Computed values

Compound  Space group  Case  Method  Remark  Result
AlN(0001) with 75% OH and 25% H<sub>2</sub>O on the top-layer Al sites  -  surface O atom (bonded to Al, and to B of the adsorbate; level with the adsorbate-free surface's top heavy atom) beside intact adsorbed BCl3, coverage = 1.00/nm2  r²SCAN+rVV10  the slab has an unscreened polarization field; the surface is metastable, as it has a lower form; a bond of the surface opens  bonded O–Al distance 1.73 angstrom; length of the O-B bond to the adsorbed species 1.35 angstrom
monoclinic HfO<sub>2</sub>  -  fluorine-lutetium pair (F<sub>O</sub>–Lu<sub>Hf</sub>), ground-state configuration in each charge state  DFT-HSE06  the supercell may bias an open shell's anisotropy; not checked against measurements  variation in defect formation energy with Fermi level at the top of the valence band, charge state -1, isotropic volume change of -1.5% 150 meV; variation in defect formation energy with Fermi level at the top of the valence band, charge state -1, isotropic volume change of +1.5% -130 meV; strain-induced shift in formation energy under -2% in-plane biaxial strain on (001), q = -1, E<sub>F</sub> = E<sub>VBM</sub> 268 meV; strain-induced shift in formation energy under +2% in-plane biaxial strain on (001), q = -1, E<sub>F</sub> = E<sub>VBM</sub> -254 meV; strain-induced shift in formation energy for charge state q = -1 with E<sub>F</sub> at the valence band maximum, uniaxial stress along [100], ε = -1% 97 meV; strain-induced shift in formation energy for charge state q = -1 with E<sub>F</sub> at the valence band maximum, uniaxial stress along [100], ε = +1% -96 meV
the reactant complex of the gas-phase protolysis Ni(dmap)2 + N2H4 → Ni(NH2NH)(dmap) + Hdmap  -  singlet; Hdmap: 1-dimethylamino-2-propanol, dmap: 1-dimethylamino-2-propoxide  r²SCAN-D4//ωB97X-D3(BJ)  not checked against measurements  H − H(separated reactants) at 298 K -31.7 kJ mol⁻¹
RuAl intermetallic  #221  Cu_Ru–Cu_Ru defect pair, CsCl-type, supercell with 108 lattice sites  DFT-r2SCAN  -  d(Cu–Cu) in the lowest-energy structure found 3.08 angstrom
a-InZnO (In:Zn = 1:3)  -  O atom (bonded to 3 In and 1 Zn; 3.65 Å from the defect) at an O vacancy holding one H (charge +1; as H on metal; the missing O was bonded to 1 In and 3 Zn; nearest metals In at 1.8 Å, Zn at 2.1 Å, Zn at 2.2 Å, Zn at 2.2 Å and In at 3.3 Å)  HSE06 on r²SCAN geometries  such values missed their lab check; a learned potential made the glass  ¹⁷O QCC (C_Q) -2.38 MHz
a Ga dangling bond (backed by three N) with added NH2 near the interface of Al2SiO5 on GaN(0001)  -  0.8 Å into the GaN from interface 1, the Ga face, (0001), of GaN against Al2SiO5  HISS  one site in one model; a lower structure may be missing; the passivant also bonds to other atoms; its depth differs with its charge; the same calculation in HSE06 missed its lab check  Fermi level position above the GaN VBM where the stable charge state changes between +2 and 0 1.16 eV
homogeneous gas reaction in which Ru(CH<sub>2</sub>CHCH<sub>2</sub>)<sub>2</sub> oxidatively adds HI to afford RuH(CH<sub>2</sub>CHCH<sub>2</sub>)<sub>2</sub>I  -  -  r²SCAN-D4//ωB97X-D3(BJ)  the same calculation in ωB97M-V missed its lab check on transition metals' reaction enthalpies; a species has a lower, rearranged form  heat of reaction ΔH at 298 K -182.0 kJ mol⁻¹
α-cristobalite SiO<sub>2</sub>(101) slab bearing 4.9 single silanols (≡Si-OH) per square nanometer of surface  -  band of the antisymmetric C-H stretch of CH3 bonded to O (6 modes per cell) at the reacting site before the step O-Hf(OMe)3* + H2S → O-Hf(OMe)2(SH)* + MeOH (earlier: Hf(OMe)4 monomer binds at O-H and loses OMe as MeOH), computational cell 1.6 nm² in area  rev-vdW-DF2  -  average length of the stretching bonds 1.104 angstrom
clean (10-10) facet of wurtzite-phase ZnO  -  reaction WF5* → WF4* + F* (further dissociation; following WF6 → WF5* + F*; the grafted W is bonded to one O of the surface), slab model with a 1.34 nm² lateral cell  ωB97M-V//r²SCAN+rVV10  not checked against measurements  forward barrier from an intermediate state 0.53 eV; backward barrier from an intermediate 0.52 eV
gaseous MnF3  -  name: manganese trifluoride  binary-encounter-Bethe (BEB) theory on G0W0 levels//ωB97X-D3(BJ)  not checked against measurements  total electron-impact ionization cross section at the peak 6.94 Å²; energy of the electron-impact ionisation cross-section maximum 120 eV
α-AlF<sub>3</sub>(01-12) + 1 AlF<sub>3</sub>  -  reaction Al* + 3 F* + 2 CH3COOH(g) → AlF(CH3COO)2(g) + 2 HF(g) at the added Al atom (originally bonded to 5 F), periodic surface cell, 1.92 nm² in area  rev-vdW-DF2//r²SCAN+rVV10  r2SCAN+rVV10 missed its lab check on which materials etch  energy of the overall reaction per atom removed 2.56 eV
α-GaN  -  aluminum-zinc pair (Al<sub>Ga</sub>–Zn<sub>Ga</sub>), charge 0, spin 1/2, about C1 symmetry, nucleus: Zn with 4 N at 1.98 to 2.24 Å, part of the defect, 2.24 Å from the atom with the most spin  r²SCAN on HSE06 geometries  the isotropic part lacks core polarization  ⁶⁷Zn isotropic hyperfine interaction A<sub>iso</sub> -32.1 MHz; axial hyperfine parameter b(⁶⁷Zn) (where A∥ = a + 2b) 5.78 MHz
Rh(CH2CHCH2)3 adsorbed on Rh(111) precovered with 3.8 I per nm²  -  1.57 nm² cell  rev-vdW-DF2  -  net QTAIM charge on the adsorbate 0.21 e; change in work function due to adsorption -0.79 eV; highest-frequency harmonic mode of the adsorbate 3125 cm^-1
bare Si0.5Ge0.5(100), with buckled dimers (p(2×2))  -  C atom (bonded to 3 H and N; one of 4 alike) of intact adsorbed SiMe2(NMe2)2, coverage 0.82 per nm²  PBEsol ΔSCF on r²SCAN+rVV10 geometries  not checked against measurements; one random arrangement of the alloy; at best metastable, as a reacted form is lower  C 1s core-level binding energy minus that of C bonded to 3 H and one N in SiMe2(NMe2)2(g) 0.72 eV
a-InZnO (In:Zn = 1:2)  -  O atom (neighbours In at 2.06 Å (which has 5 O), In at 2.08 Å (4 O), In at 2.09 Å (5 O)), defect-free, melt-quenched sample 2, broadened by 1 eV, energy scale aligned to the experimental peak of ZnO  r²SCAN with half a core hole  not checked against measurements; a learned potential made the glass  O K-edge absorption cross section at the 1st of 2 peaks 1.05 Mb; oxygen K-edge photoabsorption cross section at peak 2 of 2 1.03 Mb
aqueous oxidation of the Si-Si bond of SiF3-SiH2PH2 (a cluster model of phosphorus-doped silicon) by HO2⁻  -  stepwise oxidative pathway, 1 M etchant, 3 added explicit waters  LC-ωPBE-D3(BJ)/SMD//B3LYP-D4  this method missed its lab check; the change with temperature is unreliable  common logarithm of the transition-state theory (TST) rate per bond per second in 1 molar etchant at 80 °C 5.3